Calculated properties

| formula | system | functional | shortest nonbonded O···Ga distance between adsorbate O and surface Ga [angstrom] | largest change in oxygen-hydrogen bond length on adsorption [angstrom] |
|---|---|---|---|---|
| H2O/GaAs(100)-(2×2), As dimers with one H apiece | molecularly adsorbed at 0.78 per nm² | r2SCAN+rVV10 | 3.23 | 0.004 |